Computed values

r2SCAN+rVV10 predicts that C7H16N8O4S2 (space group C2, No. 5) has a heat of formation of -0.43 eV per atom.